First-principles data

polar orthorhombic (Pca21) HfO2 with uncompensated vacancies on 1.56% of the O sites ((111) film at +2% biaxial strain, Hf32O63 cell, uniform polarization reversal with the polar and spacer layers swapping roles) was studied in LDA (remark: not checked against measurements), where its energy offset of the reversed-polarization state from the starting state, without dopant migration equals 7.8 meV per formula unit and its half the switched polarization along c equals 52.8 μC/cm2.
Within r2SCAN+rVV10, Ti-substituted Pca2₁ ZrO₂, 6.25% of cation sites (zero external stress, one special quasi-random Zr₃₀Ti₂O₆₄ cell, domain-wall-free switching with interchange of the spacer and polar layers) (remark: not checked against measurements) is found to have an energy offset of the reversed-polarization state from the starting state, without dopant migration of 0.0 meV per formula unit and a half the switched polarization along c of 52.4 μC/cm2.